Calculations on MnO(100) [Fm-3m] with a Pb(111) [Fm-3m] overlayer with r²SCAN+rVV10 with HSE06 band edges (remark: this method failed a lab check: a barrier's change between two metals on one substrate) yield a Schottky barrier to the conduction band of 1.24 eV and a Schottky barrier to the valence band of 1.76 eV.
Calculations on amorphous La0.5Ta0.5O1.71N0.19/4H-SiC with r²SCAN with hybrid band edges (remark: a learned potential made the glass; this method failed a lab check: barrier for electrons) yield a ΔE_c (insulator relative to the semiconductor) of 0.292 eV.